PBEsol with a finer k-mesh on r2SCAN+rVV10 geometries predicts that a shorted capacitor of polar (Pca21) Hf0.5Zr0.5O2 (001) between Ti-ended TiN(111) electrodes (8 cation planes thick, ordered alloy, rock-salt TiN strained to fit the film, abrupt single-domain model, polarization counted from cubic fluorite, with 1 O removed for each outermost cation at its top interface) (remark: not checked against measurements; an energy is sensitive to spin) has an energy difference between the polarities (polarized up minus down) of 0.04 J/m².
PBEsol with a finer k-mesh on r2SCAN+rVV10 geometries gives a shorted capacitor of polar (Pca21) Hf0.5Zr0.5O2 (001) between W(110) electrodes (8 cation planes thick, ordered alloy, bcc W strained to fit the film, abrupt single-domain model, polarization counted from cubic fluorite, with 1/2 F added for each outermost cation at its top interface) (remark: not checked against measurements) an energy difference between the polarities (polarized up minus down) of -0.17 J/m².
r2SCAN+rVV10 predicts that a tetragonal PbTiO$_3$(001) thin film (space group P4mm) with platinum (001) top and bottom electrodes shorted together (16 cation planes thick, ending in TiO2 below and PbO above, fcc Pt strained to fit the film, abrupt single-domain model) (remark: not checked against measurements) has an energy difference between the polarities (polarized up minus down) of -1.07 J/m² and a voltage on the top electrode that makes both polarities equally stable (to first order) of 0.65 V.
RPBE on r2SCAN+rVV10 geometries predicts that a shorted capacitor of tetragonal (P4mm) BaTiO3 (001) between SrO-ended SrRuO3(001) electrodes (17 cation planes thick, ending in TiO2, cubic perovskite SrRuO3 strained to fit the film, abrupt single-domain model, with Zr in place of all the outermost cations at its top interface) (remark: not checked against measurements) has an energy difference between the polarities (polarized up minus down) of -0.06 J/m².
PBEsol with a finer k-mesh on r2SCAN+rVV10 geometries gives a shorted capacitor of tetragonal (P4mm) BaTiO3 (001) between TiC(001) electrodes (16 cation planes thick, ending in TiO2 below and BaO above, rock-salt TiC strained to fit the film, abrupt single-domain model) (remark: not checked against measurements; the electrode is strained by up to 8.2%) an energy difference between the polarities (polarized up minus down) of 0.31 J/m².